## SnSb₂Te₄, two-dimensional (2D) nanosheet
DFT-LDA results
mean electron mass: 0.09 m_e

## silver antimony sulfide (AgSbS₂) (R3m, #160)
GGA-PBEsol results
remark: doubtful
mean electron mass: 0.72 m_e

## AuSe2NbO7 (Cmcm)
LDA+U results
remark: doubtful
mean electron mass: 0.65 m_e

## Zr₂LaNaO₆ (Pmm2, #25), 9 GPa
GGA-PBE results
mean electron mass: 0.73 m_e

## TiWO5 (I4mm)
PW91 results
remark: doubtful
mean electron mass: 0.38 m_e

## ordered Mg₀.₇₅Zn₀.₂₅O (R3̄m, #166)
GGA-PBE results
mean electron mass: 0.33 m_e

## BaSrTi2O6 (Pm), -0.8% biaxial strain in the (100) plane
GGA-PBEsol results
mean electron mass: 0.58 m_e

## In2Sc5N7 (I-4m2)
GGA-PBEsol results
mean electron mass: 0.36 m_e

## β-lithium sulfate, -2.25% [010] uniaxial strain
r2SCAN+D3(BJ) results
mean electron mass: 0.63 m_e

## Sn₃HfS₈ (C2/m, #12), (100) in-plane biaxial strain of +1.5%
PBE+D3(BJ) results
mean electron mass: 0.48 m_e

## 2H-SiC (P63mc), -1.5% uniaxial strain along [11-20]
WC results
mean electron mass: 0.35 m_e
expt.: unstrained SiC (α, P63mc): electron mass 0.6 m_e (averaged effective mass)

## CaPbTi2O6 (I-42m)
GGA-PBE results
remark: doubtful
mean electron mass: 0.84 m_e

## Zn₃MgS₂Te₂ (P3m1, #156)
GGA-PBEsol results
mean electron mass: 0.11 m_e

## AlGa₄PAs₄ (R3m, #160)
GGA-PBEsol results
mean electron mass: 0.06 m_e

## WTiAg₂S₆ (R3, #146), with the lattice vectors of Ag₂HfWS₆
rev-vdW-DF2 results
mean electron mass: 0.71 m_e

## WSnO₅ (I4mm, #107)
r²SCAN results
mean electron mass: 1.38 m_e

## ordered Ga₀.₅Al₀.₅N (P3m1, #156), (0001) in-plane biaxial strain of +4.5%
GGA-PBEsol results
mean electron mass: 0.21 m_e

## ZrAl₂SrO₆ (P4/mmm, #123), 4 GPa
GGA-PBE results
mean electron mass: 0.59 m_e

## Au₄LaRbO₈ (I4̄, #82), biaxially strained by -3.6% in the (001) plane, cell otherwise fixed
WC results
remark: doubtful: the k-points may have missed a band edge, or a crossing of bands
mean electron mass: 1.14 m_e

## Ti₂LuCsO₆ (Amm2, #38), 1.5 GPa
AM05 results
mean electron mass: 1.66 m_e

## In2GaP3 (Imm2), -0.75% uniaxial strain along [100]
DFT-LDA results
mean electron mass: 0.07 m_e

## hafnium silicate (HfSiO₄) (Cmmm, #65)
GGA-PBEsol results
mean electron mass: 0.50 m_e

## scheelite-type zirconium germanate, +1.5% [001] uniaxial strain
GGA-PBEsol results
mean electron mass: 0.86 m_e

## Cs4BiTaCl12 (R-3m), +0.5% biaxial strain in the (0001) plane
r2SCAN+D3(BJ)-ATM results
remark: doubtful: the result may have an error that comes from the set-up or the analysis
mean electron mass: 4.07 m_e